Simulation summary

the gas-phase reaction [Nb(OMe)5]2 → 2 Nb(OMe)5 was studied in a collision-limit estimate on PBE0-D3(BJ) (remark: not checked against measurements), where its log10 of an upper bound on the high-pressure rate constant in s⁻¹ at 200 °C equals 7.7, its log10 of an upper bound on the high-pressure rate constant in s⁻¹ at 300 °C equals 10.1 and its log10 of an upper bound on the high-pressure rate constant in s⁻¹ at 400 °C equals 11.7.

Interstitial Li in MgO was studied in DD-RSH-CAM (remark: a lower state may be missing; this method missed its lab check), where its highest stable charge state equals 1 e and its minimum stable charge state equals 0.00 e.